Calculations on amorphous TiSi with one Ti atom replaced by Cu (site-averaged) with RPBE on r2SCAN geometries (remark: not checked against measurements; a learned potential made the glass; other atoms move most in some hops; some hops differ from the host atom's; sites were chosen for an easy hop of the host's atom) yield a vacancy-mechanism activation energy referenced to Ti self-diffusion, ΔE<sub>m</sub> − E<sub>b</sub> with E<sub>b</sub> positive for attraction of -0.52 eV.

Calculations on amorphous TiSi with one Ti atom replaced by P (site-averaged) with r²SCAN (remark: not checked against measurements; a learned potential made the glass; other atoms move most in some hops; some hops don't start from their lowest state; some hops differ from the host atom's; sites were chosen for an easy hop of the host's atom) yield a vacancy-mechanism activation energy referenced to Ti self-diffusion, ΔE<sub>m</sub> − E<sub>b</sub> with E<sub>b</sub> positive for attraction of -0.15 eV.